the gas-phase oxidative addition of CH3CH2I to IrH(CO)3 to form IrH(C2H5)I(CO)3 was studied in ωB97X-D3(BJ), where its Hirshfeld charge on the Ir in the first reactant equals -0.10 e, its C-I distance (reacting bond in the second reactant) equals 2.13 Å, its C-I Mayer bond order (reacting bond in the second reactant) equals 1.03 and its Hirshfeld charge on the C at the reaction site in the second reactant equals -0.08 e.
the reaction TiCpCl3(g) + 7/2 SiH3N(CH3)2(g) → TiSi2(s) + 7/2 CH3NCH2(g) + 3/2 SiCl2(g) + 5/2 C2H2(g) + 7 H2(g) was studied in r2SCAN+rVV10//rev-vdW-DF2 (remark: this method missed its lab check, putting depositions too far uphill), where its electronic reaction energy equals 14.53 eV, its reaction free energy with each gas at 1 bar (200 °C) equals 6.94 eV, its reaction free energy with each gas at 1 bar (300 °C) equals 5.60 eV and its reaction free energy with each gas at 1 bar (400 °C) equals 4.24 eV.
The reaction N-H* + SiHMe3 → N-SiMe3* + H2 (first ligand exchange) on β-Si3N4(0001) slab with 6.0 NH2 and 6.0 NH surface sites per nm² (1.50 nm² cell) was studied in HSE06-D3(BJ)//r2SCAN+rVV10 with a CCSD(T) cluster correction (remark: not checked against measurements), where its adsorption energy before reaction (negative if bound) equals -0.40 eV, its reaction energy (from the separated reactants to the separated products) equals -0.86 eV, its reaction energy (from the separated reactants to the adsorbed products, before desorption) equals -0.91 eV and its desorption energy of the gaseous product equals 0.04 eV.
Co solute in titanium monosilicide (TiSi) [Pnma] (rich limits set by the pure elements or spontaneous vacancies, ignoring other compounds) was studied in r2SCAN meta-GGA (remark: this method missed its lab check), where its equilibrium activation energy of diffusion by Ti vacancies, from its most stable site (Ti-rich) equals 9.20 eV, its equilibrium activation energy of diffusion by Si vacancies, from its most stable site (Ti-rich) equals 3.84 eV, its equilibrium activation energy of diffusion by Ti vacancies, from its most stable site (Si-rich) equals 4.65 eV and its equilibrium activation energy of diffusion by Si vacancies, from its most stable site (Si-rich) equals 5.72 eV.
An ordered monolayer of the sulfonic acid C6H6O3S (R-SO3H → RSO3* + ½ H2, R = phenyl) on bare Au(111) (3.92 molecules per nm², 2 per cell) was studied in rev-vdW-DF2 (remark: not checked against measurements; without the herringbone reconstruction), where its reaction energy per molecule (from the uncoated surface and the gas, negative if favourable) equals -0.40 eV, its reaction energy per area (from the uncoated surface and the gas, negative if favourable) equals -1.6 eV/nm² and its work function of the uncoated surface equals 5.49 eV.
Within PBEsol ΔSCF on r2SCAN+rVV10 geometries, a C atom (bonded to 3 H and B, and to Al of the surface) of intact adsorbed BMe3 on clean α-Al2O3(0001) (coverage 0.73 per nm²) (remark: not checked against measurements) is found to have a core-level C 1s binding-energy shift (relative to C bonded to 3 H and B in gaseous BMe3) of -0.17 eV.
the reaction AlH3(N(CH3)3)* → AlH2(N(CH3)3)* + H* on Al-terminated θ-CuAl2(001) precovered with 2.2 hfac per nm² (1.83 nm² cell, hfac: hexafluoroacetylacetonate) was studied in rev-vdW-DF2 (remark: this method missed its lab check on clean surfaces' barriers; the surface itself rearranges; the layer rearranges into a lower form than its reference; the layer has a lower arrangement that the search missed; counts from the reactant's rearranged layer; the top may be too high, as its layer is in a higher form than the reactant's; the search may have missed a lower arrangement of the layer), where its activation barrier from the adsorbed reactant equals 0.53 eV.
Within r2SCAN on HSE06 geometries, Cl incorporated on the C sublattice next to vanadium incorporated on the Si sublattice in 4H-silicon carbide [P63mc] (4H polytype, charge +3, spin 1/2, on the quasi-cubic site of C and the quasi-cubic site of Si, about Cs symmetry, nucleus: V with 4 C at 1.88 to 2.22 Å, 1 Cl at 2.47 Å and 3 Si at 2.57 to 2.62 Å, part of the defect and with the most spin) is found to have a net spin on the atom (in its Voronoi cell) of 0.922 electrons.
MoO2Cl2 on O-precovered Pt(111) (quarter monolayer, fcc hollows, 2×2 periodicity) (coverage 0.94 per nm², intact) was studied in rev-vdW-DF2 (remark: a bond of the surface opens), where its shortest bond from adsorbate Mo to surface O equals 1.82 Å.
A Ga atom (neighbours O at 1.83, 1.84 and 1.86 Å; H at 1.66 Å; nearest metal In at 3.02 Å; 1.66 Å from the defect) at an O vacancy holding one H (charge 0; as H on metal; the missing O was bonded to 2 In, 1 Ga and 1 Zn; nearest metals Ga at 1.8 Å, In at 2.0 Å, In at 2.5 Å, Zn at 2.6 Å and In at 3.2 Å) in InGaZnO4 in a low-density amorphous state at 5.53 g/cm³ was studied in LAK on r2SCAN geometries (remark: not checked against measurements; a learned potential made the glass; the isotropic part lacks core polarization; this form is never the stable one in HSE06), where its isotropic ⁶⁹Ga hyperfine coupling equals 189 MHz, its principal ⁶⁹Ga hyperfine value (smallest in size) equals 175 MHz, its principal ⁶⁹Ga hyperfine value (middle in size) equals 176 MHz and its principal ⁶⁹Ga hyperfine value (largest in size) equals 216 MHz.
Within r2SCAN-D4//ωB97X-D3(BJ), the gas-phase dissociative ionization e⁻ + Hf(GeH3)(NMe2)3 → Hf(GeH3)(NMe2)2 + NMe2⁺ (rearranged) + 2 e⁻ (remark: not checked against measurements) is found to have a thermochemical threshold energy at 0 K of 10.13 eV.
Within r2SCAN meta-GGA, an O atom (bonded to 3 Ga; 2.82 Å from the defect) at interstitial H (charge -1; as a hydroxyl; nearest metals Ga at 2.3 Å, Ga at 2.5 Å, Ga at 2.6 Å, Zn at 2.7 Å and Ga at 2.9 Å) in non-crystalline Ga-Zn oxide of metal composition Ga:Zn = 5:1 (remark: not checked against measurements; a learned potential made the glass; metals trap two of the electrons; without the cell's charged background, about 0.2 eV higher per unit of positive charge; with the core hole its sign may differ) is found to have an initial-state O 1s binding-energy shift (relative to its element's mean in the defect-free film) of -0.12 eV and an initial-state O 1s binding-energy shift (relative to the same atom without the defect) of -0.10 eV.
Within rev-vdW-DF2, an ordered monolayer of the sulfonic acid C6H6O3S (R-SO3H → RSO3* + H*, R = phenyl, H* on a surface anion) on bare rutile GeO2(110) (3.74 molecules per nm², 2 per cell) (remark: this kind of calculation missed its lab check; sensitive to the slab's thickness; such changes were mostly too negative) is found to have a change in work function on coating (the step in the vacuum level, with no band bending) of -2.44 eV.
The reaction Si-O + HBr → Si-Br + H-O of one molecule with one Si-O bond in HfSiO4 with an amorphous structure (at one 1.62 Å bond picked as typical, with the attacked Si bonded to 4 O, and the leaving O to 2 Si at an angle of 138° to the bond) was studied in transition-state theory on r2SCAN+rVV10 (remark: not checked against measurements; a learned potential made the glass; rough, as the saddle's unstable mode wasn't resolved; no tunnelling or back reaction), where its log10 of the prefactor in s⁻¹ (including the zero-point term, 25 °C) equals 11.8, its log10 of the prefactor in s⁻¹ (including the zero-point term, 400 °C) equals 11.9 and its log10 of the prefactor in s⁻¹ (including the zero-point term, 900 °C) equals 11.9.
The reaction Si-O + NH3 → Si-NH2 + H-O of one molecule with one Si-O bond in CaMgSi2O6 with an amorphous structure (at one 1.6 Å bond picked as typical, with the attacked Si bonded to 4 O, and the leaving O to 1 Si, 1 Mg and 1 Ca at angles of 118° and 144° to the bond) was studied in rev-vdW-DF2 on r2SCAN+rVV10 geometries (remark: not checked against measurements; a learned potential made the glass; other bonds change too; the search is unsure in glasses with a metal), where its energy of the molecule beside the bond before it reacts (relative to the free gas and the empty glass) equals 0.63 eV.
an extra Bi atom in amorphous Ta50C25N25 (relaxed from the largest voids, mean over sites) was studied in PBEsol on r2SCAN geometries (remark: the same calculation in r2SCAN missed its lab check; a learned potential made the glass; other atoms move most in some hops; single hops understate the barrier to diffusion), where its barrier of the easiest single hop equals 3.58 eV.
polar Pca2₁ Hf0.5Zr0.5O2 containing Zn on 3.12% of cation sites together with compensating O-site vacancies on 1.56% of O sites ((111) film at -2% biaxial strain, one quasi-random Zr16Hf15ZnO63 cell) was studied in r2SCAN+rVV10, where its mean polar displacement of the anions from their fluorite sites equals 0.282 Å.
Within ωB97M-V/SMD//B3LYP-D4, the wet-etch step in which water, with the help of NH3(aq), cleaves the B-O bond of B(OH)F-OSi(OH)3 (model cluster for borosilicate glass) (3 further explicit waters, etchant at 1 mol/L, associative path) (remark: this method missed its lab check; the change with temperature is unreliable) is found to have a Gibbs energy barrier at 80 °C (largest rise from the reactants or any minimum reached first) of 53.7 kJ/mol and a log10 of the Eyring rate per bond in s⁻¹ (80 °C, 1 mol/L of etchant) of 4.9.
Within r2SCAN meta-GGA, interstitial C in C [Fd-3m] (charge -2, Cs symmetry, local vibrational mode: the highest of 3 found about its light atoms, mainly a stretch of C-C) (remark: the structure may be metastable in r2SCAN) is found to have an isotope shift of the harmonic wavenumber (¹³C in place of ¹²C at the defect's C) of -18.6 cm-1 and an isotope shift of the harmonic wavenumber (¹³C in place of ¹²C at a C 1.33 Å from the defect's C) of -45.3 cm-1.
the aqueous cleavage of the Hf-O bond of Hf(OSiH3)2(OH)-OSiH3 (a cluster model of a silicate of Hf) by acid hydrolysis with H3O⁺ (3 further explicit waters, etchant at 1 mol/L, hydrolysis) was studied in ωB97M-V/C-PCM//B3LYP-D4 (remark: this method missed its lab check; includes the metal's uptake of water; the metal may hold too few waters; forms with a further bridge, which can be much lower, were left out), where its Gibbs energy of the reactant complex relative to the separated reactants (25 °C) equals -77.6 kJ/mol, its Gibbs energy of the transition state relative to the separated reactants (Hf-O breaks, 25 °C) equals -28.5 kJ/mol and its Gibbs energy of the product complex relative to the separated reactants (25 °C) equals -38.8 kJ/mol.
Si on Hf's site next to Sn on Hf's site in monoclinic HfO2 [P21/c] (charge +1, spin 1/2, about C1 symmetry, nucleus: Hf with 7 O at 2.02 to 2.28 Å, 2.15 Å from the atom with the most spin) was studied in HSE06 hybrid DFT (remark: the isotropic part lacks core polarization), where its principal ¹⁷⁷Hf hyperfine value (smallest in size) equals -9.92 MHz, its principal ¹⁷⁷Hf hyperfine value (middle in size) equals -13.0 MHz and its principal ¹⁷⁷Hf hyperfine value (largest in size) equals -13.3 MHz.
Within r2SCAN meta-GGA, an O vacancy near the interface of amorphous Y2O3 on amorphous SiO2 (5.3 Å into the amorphous Y2O3 from interface 1, at a site bonded to 3 Y) (remark: one site in one model; the glass itself may hold the carrier; the same calculation in HSE06 missed its lab check) is found to have a transition level above valence band of amorphous Y2O3 (+1/0) of 3.41 eV.
Within r2SCAN+rVV10//rev-vdW-DF2, the reaction Rh(CH2CHCH2)(CO)2* → Rh(CH2CHCH2)(CO)* + CO* on Si-terminated MnP-type RhSi(011) (axes b < a < c) precovered with 3.8 CH2CHCH2 per nm² (1.58 nm² cell) (remark: the same calculation in rev-vdW-DF2 missed its lab check on clean surfaces' barriers; the layer has a lower arrangement that the search missed; the layer rearranges into a higher form than its reference, and a lower one may exist; any barrier to entering the layer is left out) is found to have an energy of the transition state relative to the gas-phase reactant of -1.69 eV.
Within rev-vdW-DF2, the band of the O-H stretch of weakly hydrogen-bonded OH bonded to Si (the lower in wavenumber of 2 such; 2 modes per cell) at the reacting site before the step O-H* + SiPh(OMe)3 → O-SiPh(OMe)2* + MeOH on α-cristobalite SiO2(101) slab bearing 4.9 single silanols (≡Si-OH) per square nanometer of surface (1.6 nm² cell) (remark: such values missed their lab check in r2SCAN+rVV10) is found to have a harmonic wavenumber (intensity-weighted mean) of 3539 cm-1.
Within GGA-PBEsol, Zn diffusing interstitially in aluminum arsenide (AlAs) (path: the lowest for long-range travel, charge 0) (remark: a rival form or path lies close; not checked against measurements) is found to have a migration volume (positive if pressure raises the barrier) of 2.9 Å³, a slope of the migration barrier with tensile biaxial strain in the (001) plane of -13 meV/%, a slope of the migration barrier with tensile strain under uniaxial stress along [110] (minimum over orientations) of -45 meV/% and a slope of the migration barrier with tensile strain under uniaxial stress along [110] (maximum over orientations) of 32 meV/%.
the reaction CH3CH2OH* → CH3CH2O* + H* on Ru(0001) precovered with 1.9 chd per nm² (1.59 nm² cell, chd: 1,3-cyclohexadiene) was studied in harmonic transition-state theory on RPBE//rev-vdW-DF2 (remark: the reactant is unbound in this method, so this means little), where its log10 of the forward rate constant in s⁻¹ (200 °C) equals 7.6, its log10 of the forward rate constant in s⁻¹ (300 °C) equals 8.5 and its log10 of the forward rate constant in s⁻¹ (400 °C) equals 9.1.
Within HSE06 on r2SCAN geometries, an O atom (bonded to 3 In and 1 Ga at 2.04 to 2.25 Å) in non-crystalline In-Ga oxide of metal composition In:Ga = 2:1 (defect-free, quenched sample 3) (remark: such values missed their lab check; a learned potential made the glass; the sign means little, as η is near 1) is found to have a quadrupole coupling C_Q of ¹⁷O of 2.26 MHz.
the SiH4* → SiH3* + H* step on a NiSi(111) slab with Ni/Si termination and 1.3 iPr-amd per nm² already adsorbed (1.54 nm² cell, iPr-amd: N,N'-diisopropylacetamidinate) was studied in harmonic transition-state theory on RPBE//rev-vdW-DF2 (remark: no saddle was found on the path), where its log10 of the backward rate constant in s⁻¹ (300 °C, per site at unit coverages) equals -2.4.
Within DFT-LDA, Ce-substituted Pca2₁ Hf0.5Zr0.5O2, 12.5% of cation sites (clamped to the polar phase's (001) plane at -2% biaxial strain, in its own lowest orientation, one quasi-random Hf14Zr14Ce4O64 cell) (remark: not checked against measurements) is found to have an energy relative to the polar Pca21 film of -24.4 meV per formula unit.
the gas-phase dissociation PMe2(OiPr)⁺ → PMe(OiPr) + CH3⁺ was studied in ωB97M-V//ωB97X-D3(BJ) (remark: not checked against measurements), where its dissociation energy at 0 K equals 5.21 eV.
the reaction CoH(tmeda)Cl* + H* → Co(tmeda)Cl* + H2* on Co(0001) (tmeda: tetramethylethylenediamine) was studied in r2SCAN+rVV10//rev-vdW-DF2 (remark: this method puts whole depositions too far uphill; a pose with a barely broken bond is lower), where its reaction energy (each species adsorbed separately) equals 1.05 eV.
interstitial H near the interface of SiO2 on Ge(001) (2.4 Å into the amorphous SiO2 from interface 2, bonded to 1 O at charge +1, bonded to 1 H at charge -1) was studied in HSE06 hybrid DFT (remark: one site in one model; one charge is only metastable; the defect moves or rebonds away from this site; this method missed its lab check), where its transition level above valence band of Ge (0/-1) equals -0.14 eV, its transition level below conduction band of Ge (0/-1) equals 0.81 eV, its transition level above valence band of amorphous SiO2 (0/-1) equals 3.55 eV and its transition level below conduction band of amorphous SiO2 (0/-1) equals 3.92 eV.